Simulation summary

compound & symmetry & system & functional & WF [eV] \\
\hline
intermetallic MgRh$_2$Al & P4/mmm & (110) surface plane, film thickness 6.4 Å & DFT-HSE06 & 4.44 \\
intermetallic MgAgBi & - & (110) slab, ca. 12 Å thick & DFT-r2SCAN & 4.08 \\
V2CSn MAX phase & P63/mmc & (11-20) surface, 7.7 Å film & r2SCAN+D3(BJ)-ATM+SOC & 4.09 \\
intermetallic ScHfZn$_2$ & P4/mmm & (110) surface plane, film thickness 6.9 Å & DFT-r2SCAN & 4.01 \\
intermetallic TaPd$_3$ & Pmmn & (100) surface plane, film thickness 4.5 Å & DFT-r2SCAN & 5.06 \\
intermetallic CaMgAuIn & C2/m & (110) surface plane, film thickness 8.2 Å & HSE12s+SOC & 3.79 \\
PdSbF$_6$ & Fm-3m & (001) surface plane, film thickness 4.2 Å & r2SCAN+SOC & 6.73 \\
intermetallic W$_7$Ag & Cmmm & (100) surface plane, film thickness 7.9 Å & vdW-DF3-opt2 & 4.52 \\